First-principles data

* gaseous benzotriazole⁺, doublet, cation of: benzotriazole: ωB97X-D3(BJ) lowest Hirshfeld spin population on one N atom that bears no H 0.01, highest Hirshfeld spin population on one N atom that bears no H 0.06